Calculations on Hf on Y's site next to N on O's site in cubic Y2O3 [Ia-3] (charge -1, spin 1/2, on the Y site with 6 O at a mean 2.28 Å, about C1 symmetry, nucleus: Y with 6 O at 2.25 to 2.38 Å, 3.8 Å from the atom with the most spin) with PBEsol on HSE06 geometries (remark: hardly checked against measurements for such a metal; the orbital term is left out, and may be large; the isotropic part lacks core polarization) yield an A_iso(⁸⁹Y) of -23.7 MHz and an A_dip(⁸⁹Y) (A∥ = A_iso + 2A_dip) of -2.31 MHz.